{"formula": "Zr2AlN", "sg": "P63/mmc", "xc": "r2SCAN meta-GGA", "colour CIELAB (L*)": 77, "colour CIELAB (a*)": -4, "colour CIELAB (b*)": -4, "colour CIELAB (C*)": 5}
{"formula": "tetragonal ordered Hf0.25Ti0.75Zn", "sg": "P4/mmm, no. 123", "xc": "r2SCAN meta-GGA", "calculated band gap with spin-orbit coupling [eV]": 0.00}
{"formula": "rhombohedral AgCl6NaSn2", "sg": "R3, no. 146", "xc": "r²SCAN+rVV10", "electron density of states mass [m_e]": 5.9, "effective density of conduction states at 300 K [per cm³]": 3.6e+20, "distance to the next conduction band [eV]": 0.17, "hole mass [m_e]": 3.5, "hole density of states mass [m_e]": 3.9, "effective density of valence states at 300 K [per cm³]": 1.9e+20}
{"formula": "tetragonal Ir2MgTi2", "sg": "P4/mbm, no. 127", "xc": "r2SCAN meta-GGA", "mean interband ε2 from 800 to 2500 nm": 21}
{"formula": "monoclinic PuS3Tl2", "sg": "P21/m, no. 11", "xc": "r²SCAN+rVV10 shifted to the HSE06 gap", "refractive index at long wavelengths": 3.03, "electronic permittivity": 9.16, "refractive index at 589 nm": 3.24, "birefringence at long wavelengths": 0.276, "birefringence at 589 nm": 0.752, "onset of direct absorption at 1 per μm [eV]": 1.09}
{"formula": "Mo2O2(PO4)(P2O7)", "sg": "P21/c", "xc": "HSE06 hybrid DFT", "sizes of the largest moments within atomic spheres (Mo) [μB]": 0.41}
{"formula": "monoclinic At6Pb2Sn", "sg": "C2/m, no. 12", "xc": "r²SCAN+rVV10", "mean Bader charge (Pb) [e]": 0.86, "mean Bader charge (Sn) [e]": 0.81, "mean Bader charge (At) [e]": -0.42}
{"formula": "Pd3AuSb8", "sg": "R-3", "xc": "r2SCAN meta-GGA", "absorption of a small sphere in water (400 to 700 nm) [μm²/μm³]": 9.3, "absorption of a small sphere in water (700 to 1350 nm) [μm²/μm³]": 2.8}
{"formula": "monoclinic Co3FeLi3O8", "sg": "C2/m, no. 12", "xc": "r²SCAN+U", "mean electron effective mass [electron masses]": 2.50}
{"formula": "TiNbCP", "sg": "P63mc", "xc": "r2SCAN meta-GGA", "interband ε2 (3 eV)": 15, "interband ε2 (5 eV)": 10}
{"formula": "CaGdON", "sg": "P4/mmm", "xc": "r2SCAN meta-GGA", "magnetisation [T]": 1.39}
{"formula": "MgPd15Cu4", "sg": "P4/mmm", "xc": "r2SCAN meta-GGA", "states at the Fermi level per eV per atom of its element (Pd 4d)": 1.22, "states at the Fermi level per eV per atom of its element (Cu 3d)": 0.16}
{"formula": "tetragonal Ca2NiRh3Sn4", "sg": "P-4m2, no. 115", "xc": "r2SCAN meta-GGA", "quadrupole coupling size (Ni) [MHz]": 2.99, "highest NQR line (Ni) [MHz]": 1.49}
{"formula": "Sr2Mg3Ir2", "sg": "C2/m", "xc": "r2SCAN meta-GGA", "width of hyperbolic range [eV]": 0.00, "mean interband ε2 from 800 to 2500 nm": 35}
{"formula": "monoclinic AgO6UV", "sg": "P21/c, no. 14", "xc": "r2SCAN meta-GGA", "bulk modulus [GPa]": 44}
{"formula": "trigonal FrNaRbSb", "sg": "P-3m1, no. 164", "xc": "r²SCAN+rVV10", "field gradient Vzz (Fr) [×10²¹ V/m²]": -1.26, "field gradient's asymmetry (Fr)": 0.00, "field gradient Vzz (Rb) [×10²¹ V/m²]": -1.40, "field gradient's asymmetry (Rb)": 0.00, "quadrupole coupling size (Rb) [MHz]": 4.53, "highest NQR line (Rb) [MHz]": 2.27}
{"formula": "rhombohedral Bi6CaIn8", "sg": "R-3, no. 148", "xc": "r²SCAN+rVV10", "band centre from the Fermi level (filled shells, Bi 6p) [eV]": -2.88}
{"formula": "KPtSn3", "sg": "I4mm", "xc": "r2SCAN meta-GGA", "field gradient Vzz (K) [×10²¹ V/m²]": 0.77, "field gradient's asymmetry (K)": 0.00, "quadrupole coupling size (K) [MHz]": 1.12, "highest NQR line (K) [MHz]": 0.559}
{"formula": "orthorhombic Al2Ca6Sb", "sg": "Immm, no. 71", "xc": "r2SCAN meta-GGA", "states at the Fermi level per eV per atom of its element (Ca 3d)": 0.51, "states at the Fermi level per eV per atom of its element (Al 3p)": 0.68, "states at the Fermi level per eV per atom of its element (Sb 5s)": 0.013, "states at the Fermi level per eV per atom of its element (Sb 5p)": 0.11}
{"formula": "monoclinic Ba2S6UY", "sg": "P21/c, no. 14", "xc": "r²SCAN+rVV10", "net magnetic moment [μB per atom]": 0.0}
{"formula": "tetragonal As4FeLa2Ni3", "sg": "P-4m2, no. 115", "xc": "r2SCAN meta-GGA", "electrons per atom (filled shells, La 5d)": 2.3, "electrons per atom (filled shells, La 4f)": 0.2, "band centre from the Fermi level (filled shells, La 4f) [eV]": -2.04, "electrons per atom (filled shells, Fe 3d)": 6.7, "band centre from the Fermi level (filled shells, Fe 3d) [eV]": -2.74, "electrons per atom (filled shells, Ni 3d)": 8.9}
{"formula": "monoclinic F2O2Yb", "sg": "C2/m, no. 12", "xc": "r²SCAN+rVV10", "volume [Å³ per atom]": 12}
{"formula": "Ca2RhCuN", "sg": "P4/mmm", "xc": "r2SCAN meta-GGA", "interband ε2 (0.5 eV)": 8.7, "interband ε2 (0.75 eV)": 8.1, "interband ε2 (1 eV)": 20, "interband ε2 (1.25 eV)": 25, "interband ε2 (1.5 eV)": 17, "interband ε2 (2 eV)": 13}
{"formula": "monoclinic Ca2MnO6Ru", "sg": "P21/m, no. 11", "xc": "r²SCAN+U", "volume [Å³ per atom]": 11}